First-principles data

## the reaction Rh(cyclo[CH2CH2CHCHCH2CHCHCH])* → Rh* + cyclo[CH2CH2CHCHCH2CHCHCH]* on Rh(111)
harmonic transition-state theory on optB88-vdW//rev-vdW-DF2 results
remark: the same calculation in rev-vdW-DF2 missed its lab check on barriers; a much lower path may exist; DFT didn't follow the whole path
log10 of the forward rate constant in s⁻¹ at 200 °C: 0.6
log10 of the forward rate constant in s⁻¹ at 300 °C: 2.6
log10 of the forward rate constant in s⁻¹ at 400 °C: 4.0
log10 of the reverse rate coefficient in s⁻¹ per surface site at 300 °C, for unit coverages of the reacting species: 5.3

## the reaction SiH2Cl2* → SiH2Cl* + Cl* on Ru/Si-terminated CsCl-type RuSi(110)
harmonic transition-state theory on rev-vdW-DF2 results
remark: this method missed its lab check on barriers; it probably has a faster way to split
log10 of the forward rate constant in s⁻¹ at 200 °C: 3.0
log10 of the forward rate constant in s⁻¹ at 300 °C: 4.7
log10 of the forward rate constant in s⁻¹ at 400 °C: 5.9
log10 of the reverse rate coefficient in s⁻¹ per surface site at 300 °C, for unit coverages of the reacting species: 6.8
log10 γ at 300 °C, γ = reaction probability per gas-surface collision: 0.0

## the reaction CH3C(CH2)OH* → CH3C(CH)OH* + H* on Mo(110)
harmonic transition-state theory on rev-vdW-DF2 results
remark: this method missed its lab check on barriers
log10 of the forward rate constant in s⁻¹ at 200 °C: 10.3
log10 of the forward rate constant in s⁻¹ at 300 °C: 10.9
log10 of the forward rate constant in s⁻¹ at 400 °C: 11.3
log10 of the reverse rate coefficient in s⁻¹ per surface site at 300 °C, for unit coverages of the reacting species: 4.8
log10 γ at 300 °C, γ = reaction probability per gas-surface collision: 0.0

## reaction Mo(N(CH3)2)4(NH2)* → Mo(N(CH3)2)3(NH2)* + N(CH3)2* on Mo/N-terminated β-Mo2N(001)
harmonic transition-state theory on RPBE//rev-vdW-DF2 results
log10 of the forward rate constant in s⁻¹ at 200 °C: 12.5
log10 of the forward rate constant in s⁻¹ at 300 °C: 12.5
log10 of the forward rate constant in s⁻¹ at 400 °C: 12.5
log10 of the reverse rate coefficient in s⁻¹ per surface site at 300 °C, for unit coverages of the reacting species: 0.5

## reaction Ta((CH3)3CN)(NH3)* → Ta((CH3)3CN)* + NH3* on N-terminated ε-TaN(10-11)
harmonic transition-state theory on rev-vdW-DF2 results
remark: this method missed its lab check on barriers; the barrier may be too low, as DFT didn't follow the whole path
log10 of the forward rate constant in s⁻¹ at 200 °C: 5.9
log10 of the forward rate constant in s⁻¹ at 300 °C: 7.2
log10 of the forward rate constant in s⁻¹ at 400 °C: 8.1
log10 of the reverse rate coefficient in s⁻¹ per surface site at 300 °C, for unit coverages of the reacting species: 5.5

## the reaction Al(N(CH3)2)(acac)* → Al(acac)* + N(CH3)2* on Al/Rh-terminated RhAl(110), acac: acetylacetonate
harmonic transition-state theory on RPBE//rev-vdW-DF2 results
log10 of the forward rate constant in s⁻¹ at 200 °C: 5.7
log10 of the forward rate constant in s⁻¹ at 300 °C: 7.1
log10 of the forward rate constant in s⁻¹ at 400 °C: 8.1
log10 of the reverse rate coefficient in s⁻¹ per surface site at 300 °C, for unit coverages of the reacting species: 10.2

## splitting of Ru(C2H4)F4* into RuF4* and C2H4* on the RuAl(100) surface with aluminum as the outermost layer
harmonic transition-state theory on r2SCAN+rVV10//rev-vdW-DF2 results
remark: the same calculation in rev-vdW-DF2 missed its lab check on barriers; only an estimate, as no saddle converged
log10 of the forward rate constant in s⁻¹ at 200 °C: 2.7
log10 of the forward rate constant in s⁻¹ at 300 °C: 4.9
log10 of the forward rate constant in s⁻¹ at 400 °C: 6.4
log10 of the reverse rate coefficient in s⁻¹ per surface site at 300 °C, for unit coverages of the reacting species: 9.4

## RuH(PF2)2* fragmentation step giving RuH(PF2)* + PF2* on an Ru(0001) slab
harmonic transition-state theory on rev-vdW-DF2 results
remark: this method missed its lab check on barriers; an earlier saddle may be higher
log10 of the forward rate constant in s⁻¹ at 200 °C: 7.1
log10 of the forward rate constant in s⁻¹ at 300 °C: 8.0
log10 of the forward rate constant in s⁻¹ at 400 °C: 8.6
log10 of the reverse rate coefficient in s⁻¹ per surface site at 300 °C, for unit coverages of the reacting species: 8.0

## the reaction IrI3* → IrI2* + I* on Ir(111)
harmonic transition-state theory on rev-vdW-DF2 results
remark: this method missed its lab check on barriers
log10 of the forward rate constant in s⁻¹ at 200 °C: 10.1
log10 of the forward rate constant in s⁻¹ at 300 °C: 10.5
log10 of the forward rate constant in s⁻¹ at 400 °C: 10.8
log10 of the reverse rate coefficient in s⁻¹ per surface site at 300 °C, for unit coverages of the reacting species: 10.1

## scission of surface-bound Al(C2H5)3F into surface-bound Al(C2H5)2F and C2H5 on the Al/Ir termination of IrAl(110)
harmonic transition-state theory on rev-vdW-DF2 results
remark: this method missed its lab check on barriers; a bond is so stretched that an adsorbate may be little more than its pieces
log10 of the forward rate constant in s⁻¹ at 200 °C: 12.8
log10 of the forward rate constant in s⁻¹ at 300 °C: 13.0
log10 of the forward rate constant in s⁻¹ at 400 °C: 13.1

## the reaction Ti(CH3)(Cp)* → Ti(Cp)* + CH3* on N/Ti-terminated TiN(100)
harmonic transition-state theory on RPBE//rev-vdW-DF2 results
remark: the saddle has no imaginary mode on a rigid slab
log10 of the forward rate constant in s⁻¹ at 200 °C: 2.3
log10 of the forward rate constant in s⁻¹ at 300 °C: 4.2
log10 of the forward rate constant in s⁻¹ at 400 °C: 5.6
log10 of the reverse rate coefficient in s⁻¹ per surface site at 300 °C, for unit coverages of the reacting species: 8.5

## the reaction CH* → C* + H* on Si-terminated PtSi(011) (axes b < a < c)
harmonic transition-state theory on r2SCAN+rVV10//rev-vdW-DF2 results
remark: the same calculation in rev-vdW-DF2 missed its lab check on barriers; the surface itself rearranges
log10 of the forward rate constant in s⁻¹ at 200 °C: -9.5
log10 of the forward rate constant in s⁻¹ at 300 °C: -5.5
log10 of the forward rate constant in s⁻¹ at 400 °C: -2.7
log10 of the reverse rate coefficient in s⁻¹ per surface site at 300 °C, for unit coverages of the reacting species: -1.1

## splitting of Ti(CH2)(CH3)* into Ti(CH3)* and CH2* on the C54-TiSi2(111) surface with silicon as the outermost layer
harmonic transition-state theory on optB88-vdW//rev-vdW-DF2 results
remark: the same calculation in rev-vdW-DF2 missed its lab check on barriers
log10 of the forward rate constant in s⁻¹ at 200 °C: 7.9
log10 of the forward rate constant in s⁻¹ at 300 °C: 8.9
log10 of the forward rate constant in s⁻¹ at 400 °C: 9.7
log10 of the reverse rate coefficient in s⁻¹ per surface site at 300 °C, for unit coverages of the reacting species: 7.9

## splitting of Al(C2H5)I* into AlI* and C2H5* on the Al3Ti(110) surface with aluminum as the outermost layer
harmonic transition-state theory on rev-vdW-DF2 results
remark: this method missed its lab check on barriers
log10 of the forward rate constant in s⁻¹ at 200 °C: 7.8
log10 of the forward rate constant in s⁻¹ at 300 °C: 8.5
log10 of the forward rate constant in s⁻¹ at 400 °C: 9.1
log10 of the reverse rate coefficient in s⁻¹ per surface site at 300 °C, for unit coverages of the reacting species: 12.5

## reaction Al(dmap)I* → Al(dmap)* + I* on Al-terminated θ-CuAl2(001), dmap: 1-dimethylamino-2-propoxide
harmonic transition-state theory on optB88-vdW//rev-vdW-DF2 results
remark: the same calculation in rev-vdW-DF2 missed its lab check on barriers
log10 of the forward rate constant in s⁻¹ at 200 °C: 8.9
log10 of the forward rate constant in s⁻¹ at 300 °C: 9.5
log10 of the forward rate constant in s⁻¹ at 400 °C: 9.9

## splitting of Al(CH3O)(CH3)* into Al(CH3O)* and CH3* on the Al3Ta(110) surface with aluminum as the outermost layer
harmonic transition-state theory on rev-vdW-DF2 results
remark: this method missed its lab check on barriers
log10 of the forward rate constant in s⁻¹ at 200 °C: 1.5
log10 of the forward rate constant in s⁻¹ at 300 °C: 3.4
log10 of the forward rate constant in s⁻¹ at 400 °C: 4.6
log10 of the reverse rate coefficient in s⁻¹ per surface site at 300 °C, for unit coverages of the reacting species: 11.2